Computed values

Q: What does MACE-MPA-0 (machine-learned potential) give for Ir5Cr in Amm2, No. 38?
A: The VRH shear modulus G is 172.2 GPa, the modulus of elasticity (Hill average) is 444.0 GPa, the ω_max(Γ) of the simulation cell is 260.3 1/cm, the Poisson's ratio (Hill) is 0.289, the isotropic aggregate V_P is 5.392 km s⁻¹ and the v_t (polycrystal) is 2.935 km s⁻¹.

Q: What does SevenNet-l3i5+D3(BJ) (machine-learned potential) give for SrMg5O6 in C2/m?
A: The VRH shear modulus G is 83.37 GPa, the modulus of elasticity (Hill average) is 206.0 GPa, the ω_max(Γ) of the simulation cell is 588.5 1/cm, the Poisson's ratio (Hill) is 0.235, the isotropic aggregate V_P is 7.813 km s⁻¹ and the v_t (polycrystal) is 4.598 km s⁻¹.

Task: estimate the PET-OMAD-S (machine-learned potential) result for Sr4AlGaTe8 in Pm.
Answer: VRH shear modulus G 14.59 GPa, modulus of elasticity (Hill average) 37.37 GPa, ω_max(Γ) of the simulation cell 340.9 1/cm, formation energy referenced to the P21/m phases of Sr2GaTe4 and Sr2AlTe4 0.025 meV atom⁻¹, Poisson's ratio (Hill) 0.280 and isotropic aggregate V_P 2.980 km s⁻¹

Task: estimate the PET-OMAD-S (machine-learned potential) result for ordered HgAl1.5Ga0.5Se2Te2 in C2, No. 5.
Answer: VRH shear modulus G 18.52 GPa, modulus of elasticity (Hill average) 46.65 GPa, ω_max(Γ) of the simulation cell 362.4 1/cm, formation energy referenced to the C2 phases of HgGa2Se2Te2 and HgAl2Se2Te2 -0.443 meV atom⁻¹, Poisson's ratio (Hill) 0.259 and isotropic aggregate V_P 3.150 km s⁻¹

Q: What does PET-MAD-S 1.6 (machine-learned potential) give for W2SrO6 in C2/m, No. 12?
A: The VRH shear modulus G is 49.35 GPa, the modulus of elasticity (Hill average) is 129.1 GPa, the Poisson's ratio (Hill) is 0.308, the isotropic aggregate V_P is 4.942 km s⁻¹, the v_t (polycrystal) is 2.604 km s⁻¹ and the Debye temperature from elastic constants is 359.9 K.

Q: What does SevenNet-0 (machine-learned potential) give for Cu4ZnHgSn2Se6Te2 in Cm?
A: The VRH shear modulus G is 11.70 GPa, the modulus of elasticity (Hill average) is 32.46 GPa, the ω_max(Γ) of the simulation cell is 193.4 1/cm, the formation energy referenced to the Cm phases of Cu2HgSnSe3Te and Cu2ZnSnSe3Te is 2.187 meV atom⁻¹, the Poisson's ratio (Hill) is 0.387 and the isotropic aggregate V_P is 3.275 km s⁻¹.

Task: estimate the GGA-PBEsol result for molybdenum trioxide in P4/nmm, No. 129.
Answer: VRH shear modulus G 76.72 GPa, modulus of elasticity (Hill average) 190.0 GPa, elastic constant C11 291.9 GPa, elastic constant C12 158.4 GPa, elastic constant C13 63.96 GPa and elastic constant C33 111.8 GPa

Task: estimate the PET-MAD-S 1.6 (machine-learned potential) result for Cs2Li3At5 in C2/m (remark: doubtful: it relaxed to a cell whose proportions differ from the given one's by over 8%).
Answer: VRH shear modulus G 4.07 GPa, modulus of elasticity (Hill average) 10.55 GPa, Poisson's ratio (Hill) 0.296, isotropic aggregate V_P 1.677 km s⁻¹, v_t (polycrystal) 0.903 km s⁻¹ and Debye temperature from elastic constants 84.73 K

Q: What does MACE-MPA-0 (machine-learned potential) give for NpH2 in Fm-3m (remark: not the ground state)?
A: The VRH shear modulus G is 14.78 GPa, the modulus of elasticity (Hill average) is 40.75 GPa, the elastic constant C11 is 67.85 GPa, the elastic constant C12 is 49.90 GPa, the elastic constant C44 is 20.64 GPa and the Poisson's ratio (Hill) is 0.379.

Task: estimate the PET-OMat-S (machine-learned potential) result for In2CoZr3Hf3 in P-62m, No. 189.
Answer: VRH shear modulus G 48.61 GPa, modulus of elasticity (Hill average) 125.3 GPa, elastic constant C11 160.7 GPa, elastic constant C12 78.06 GPa, elastic constant C13 65.15 GPa and elastic constant C33 156.1 GPa

Task: estimate the SevenNet-0 (machine-learned potential) result for Fe6Ga4Si5Ge3 in Amm2.
Answer: VRH shear modulus G 34.60 GPa, modulus of elasticity (Hill average) 95.45 GPa, ω_max(Γ) of the simulation cell 393.9 1/cm, formation energy referenced to the Cmcm phases of Fe3Ga2Si4 and Fe3Ga2Ge4 1.687 meV atom⁻¹, Poisson's ratio (Hill) 0.380 and isotropic aggregate V_P 5.108 km s⁻¹

Q: What does SevenNet-l3i5 (machine-learned potential) give for Mg2Pd5Ag5 in C2/m?
A: The VRH shear modulus G is 29.98 GPa, the modulus of elasticity (Hill average) is 82.11 GPa, the ω_max(Γ) of the simulation cell is 234.0 1/cm, the Poisson's ratio (Hill) is 0.370, the isotropic aggregate V_P is 3.961 km s⁻¹ and the v_t (polycrystal) is 1.802 km s⁻¹.

Q: What does r2SCAN+D3(BJ) give for aluminum monoselenide in R-3m, No. 166?
A: The VRH shear modulus G is 18.24 GPa, the modulus of elasticity (Hill average) is 45.63 GPa, the elastic constant C11 is 96.18 GPa, the elastic constant C12 is 27.68 GPa, the elastic constant C13 is 9.24 GPa and the elastic constant C33 is 33.23 GPa.

Task: estimate the GGA-PBEsol result for Na2HOBr in P21/m.
Answer: VRH shear modulus G 11.80 GPa, modulus of elasticity (Hill average) 30.79 GPa, Poisson's ratio (Hill) 0.305, isotropic aggregate V_P 3.822 km s⁻¹ and v_t (polycrystal) 2.026 km s⁻¹

Q: What does PET-OMat-S (machine-learned potential) give for Ti2Co3Al in Cmmm?
A: The VRH shear modulus G is 78.66 GPa, the modulus of elasticity (Hill average) is 203.2 GPa, the Poisson's ratio (Hill) is 0.292, the isotropic aggregate V_P is 6.414 km s⁻¹, the v_t (polycrystal) is 3.477 km s⁻¹ and the Debye temperature from elastic constants is 494.6 K.

Task: estimate the r2SCAN meta-GGA result for InAlSc4N6 in Cmmm, No. 65.
Answer: VRH shear modulus G 151.8 GPa, modulus of elasticity (Hill average) 367.2 GPa, Poisson's ratio (Hill) 0.210, isotropic aggregate V_P 9.065 km s⁻¹, v_t (polycrystal) 5.494 km s⁻¹ and Debye temperature from elastic constants 808.8 K

Task: estimate the PET-MAD-S 1.6 (machine-learned potential) result for MgTi2CuZn2CdSi2 in Amm2.
Answer: VRH shear modulus G 48.06 GPa, modulus of elasticity (Hill average) 124.7 GPa, ω_max(Γ) of the simulation cell 335.7 1/cm, formation energy referenced to the Amm2 phases of Mg3CuZn2CdSi2 and Ti3CuZn2CdSi2 -14.94 meV atom⁻¹, Poisson's ratio (Hill) 0.298 and isotropic aggregate V_P 5.417 km s⁻¹

Q: What does MACE-MPA-0 (machine-learned potential) give for Ag4ScY in Cmmm, No. 65?
A: The VRH shear modulus G is 35.85 GPa, the modulus of elasticity (Hill average) is 94.18 GPa, the Poisson's ratio (Hill) is 0.314, the isotropic aggregate V_P is 4.157 km s⁻¹, the v_t (polycrystal) is 2.167 km s⁻¹ and the Debye temperature from elastic constants is 263.8 K.

Q: What does MACE-MPA-0 (machine-learned potential) give for ZrNb5Au2 in P-4m2?
A: The VRH shear modulus G is 61.67 GPa, the modulus of elasticity (Hill average) is 163.2 GPa, the ω_max(Γ) of the simulation cell is 153.5 1/cm, the formation energy referenced to the Pm-3n phases of Nb3Au and Zr3Au is 19.55 meV atom⁻¹, the Poisson's ratio (Hill) is 0.324 and the isotropic aggregate V_P is 4.675 km s⁻¹.

Q: What does MACE-MPA-0+D3(BJ) (machine-learned potential) give for Ca3SiS in Imma, No. 74?
A: The VRH shear modulus G is 17.54 GPa, the modulus of elasticity (Hill average) is 45.85 GPa, the Poisson's ratio (Hill) is 0.307, the isotropic aggregate V_P is 5.334 km s⁻¹, the v_t (polycrystal) is 2.816 km s⁻¹ and the Debye temperature from elastic constants is 312.1 K.

Q: What does SevenNet-l3i5 (machine-learned potential) give for ordered Mo0.5W1.5S3 in Pm, No. 6?
A: The VRH shear modulus G is 40.41 GPa, the modulus of elasticity (Hill average) is 106.4 GPa, the ω_max(Γ) of the simulation cell is 399.4 1/cm, the formation energy referenced to the P21/m phases of Mo2S3 and W2S3 is 3.505 meV atom⁻¹, the Poisson's ratio (Hill) is 0.316 and the isotropic aggregate V_P is 4.224 km s⁻¹.

Q: What does GGA-PBEsol give for ordered In0.5Al0.5As0.125P0.625Sb0.25 in P1, No. 1?
A: The VRH shear modulus G is 32.87 GPa, the modulus of elasticity (Hill average) is 84.44 GPa, the ω_max(Γ) of the simulation cell is 419.6 1/cm, the formation energy referenced to the Cm phases of In2Al2P3Sb and In2Al2As3Sb is 5.175 meV atom⁻¹, the Poisson's ratio (Hill) is 0.284 and the estimated Vickers hardness (empirical correlation) is 4.964 GPa.

Task: estimate the PET-OMat-S (machine-learned potential) result for NiZrGe in P63mc, No. 186.
Answer: VRH shear modulus G 81.60 GPa, modulus of elasticity (Hill average) 204.9 GPa, elastic constant C11 253.2 GPa, elastic constant C12 103.0 GPa, elastic constant C13 87.78 GPa and elastic constant C33 203.4 GPa

Task: estimate the PET-MAD-S 1.6 (machine-learned potential) result for RhIr3Mo8Nb4 in Cm, No. 8.
Answer: VRH shear modulus G 82.41 GPa, modulus of elasticity (Hill average) 216.8 GPa, ω_max(Γ) of the simulation cell 248.1 1/cm, formation energy referenced to the Ama2 phases of NbMo2Ir and NbMo2Rh -0.954 meV atom⁻¹, Poisson's ratio (Hill) 0.315 and isotropic aggregate V_P 5.067 km s⁻¹

Q: What does PET-OMAD-S (machine-learned potential) give for LaRh6Sn4 in P-6m2?
A: The VRH shear modulus G is 46.60 GPa, the modulus of elasticity (Hill average) is 127.2 GPa, the elastic constant C11 is 209.2 GPa, the elastic constant C12 is 144.2 GPa, the elastic constant C13 is 121.2 GPa and the elastic constant C33 is 218.0 GPa.

Task: estimate the PET-OMAD-S (machine-learned potential) result for Cd6S5Se in C222, No. 21.
Answer: VRH shear modulus G 15.95 GPa, modulus of elasticity (Hill average) 43.90 GPa, ω_max(Γ) of the simulation cell 281.4 1/cm, Poisson's ratio (Hill) 0.376, isotropic aggregate V_P 4.006 km s⁻¹ and v_t (polycrystal) 1.786 km s⁻¹

Task: estimate the PET-OMat-S (machine-learned potential) result for V3Se in Pm-3n, No. 223.
Answer: VRH shear modulus G 82.73 GPa, modulus of elasticity (Hill average) 211.9 GPa, elastic constant C11 251.3 GPa, elastic constant C12 116.3 GPa, elastic constant C44 94.78 GPa and Poisson's ratio (Hill) 0.281

In the lab, PbTe (Fm-3m) shows a shear modulus of 22 GPa (cubic, polycrystal, 293 K, isotropic average from single-crystal data), a Young's modulus of 58 GPa, a C11 of 107.95 GPa (altaite, 298 K), a C12 of 7.64 GPa (altaite, 298 K), a C44 of 13.43 GPa (rock salt, 300 K) and a Poisson's ratio of 0.26.
Q: What does DFT-LDA give for rock-salt PbTe in Fm-3m?
A: The VRH shear modulus G is 29.48 GPa, the modulus of elasticity (Hill average) is 73.93 GPa, the elastic constant C11 is 140.9 GPa, the elastic constant C12 is 4.67 GPa, the elastic constant C44 is 15.49 GPa and the Poisson's ratio (Hill) is 0.254.

Task: estimate the PET-OMat-S (machine-learned potential) result for AuCu6In2 in C2/m.
Answer: VRH shear modulus G 26.14 GPa, modulus of elasticity (Hill average) 72.78 GPa, ω_max(Γ) of the simulation cell 191.8 1/cm, Poisson's ratio (Hill) 0.392, isotropic aggregate V_P 3.810 km s⁻¹ and v_t (polycrystal) 1.606 km s⁻¹

Task: estimate the GGA-PBEsol result for tribarium tungstate in R-3, No. 148.
Answer: VRH shear modulus G 23.01 GPa, modulus of elasticity (Hill average) 63.56 GPa, elastic constant C11 131.1 GPa, elastic constant C12 67.99 GPa, elastic constant C13 72.50 GPa and elastic constant C33 114.9 GPa

Task: estimate the PET-MAD-S 1.6 (machine-learned potential) result for ordered BaSrSi0.25Ge0.75 in P-43m, No. 215.
Answer: VRH shear modulus G 14.96 GPa, modulus of elasticity (Hill average) 38.05 GPa, ω_max(Γ) of the simulation cell 184.0 1/cm, formation energy referenced to the F-43m phases of BaSrSi and BaSrGe -0.448 meV atom⁻¹, Poisson's ratio (Hill) 0.272 and isotropic aggregate V_P 3.462 km s⁻¹

Q: What does SevenNet-0 (machine-learned potential) give for Pt3RhCoLa in Imma, No. 74 (remark: not the ground state)?
A: The VRH shear modulus G is 49.80 GPa, the modulus of elasticity (Hill average) is 135.1 GPa, the ω_max(Γ) of the simulation cell is 223.1 1/cm, the formation energy referenced to the Cmmm phases of LaRh2Pt3 and LaCo2Pt3 is -10.81 meV atom⁻¹, the Poisson's ratio (Hill) is 0.356 and the isotropic aggregate V_P is 4.046 km s⁻¹.